r²SCAN+D3(BJ)-ATM run on AlGe2LaTi (space group I-4m2) finished: density of electronic states g(E) within roughly 0.4 eV on either side of the Fermi level = 0.716 states/eV per atom
r²SCAN-L run on MoSn2 (space group I4/mcm), Cd substituting for Sn, 1 in 16 finished: density of electronic states g(E) within roughly 0.4 eV on either side of the Fermi level = 0.516 states/eV per atom
r2SCAN run on ZrNiGe (space group P63mc), (10-10) surface, 10.6 Å film finished: density of electronic states g(E) within roughly 0.2 eV on either side of the Fermi level = 0.622 states/eV per atom
r2SCAN run on HfO5Y2 (space group C2/c), Ta_Hf, 1-in-4 replacement finished: net magnetic moment of the simulation cell (spin only) = 1 Bohr magnetons, largest local magnetic moment (spin contribution) = 0.406 Bohr magnetons